Computed values

Q: What does DFT-PBEsol give for SrTaO3 (Pm-3m) (on the lattice of SrRuO3) (remark: doubtful)?
A: The mean density of states in a window of roughly ±0.2 eV centred on EF is 0.200 states/eV per atom.